At the ωB97X-D3(BJ) level, the gas-phase abstraction Ni(tmeda)Cl2 + CH3 → Ni(CH3N(CH2)CH2CH2N(CH3)CH3)Cl2 + CH4 (tmeda: tetramethylethylenediamine) (remark: spin-contaminated) shows a Ni Hirshfeld charge (first product) of 0.20 e.

According to ωB97X-D3(BJ), the gas-phase abstraction Ni(acac)2 + H → Ni(CH3C(O)CHC(CH2)O)(acac) + H2 (acac: acetylacetonate) (remark: a ground state's spin is unsure) has a Ni Hirshfeld charge (first product) of 0.42 e.